Formula  Symmetry  Case  Functional  Result
Ti₂CN  P3̄m1, no. 164  +2.25% strain applied along the [0001] axis  DFT-LDA  density of states within about 0.2 eV of the Fermi level 0.406 states/eV per atom; mean Fermi velocity 3.812 10⁵ m/s
MgSnN2  P3m1  -  DFT (PBEsol)  bulk modulus 123 GPa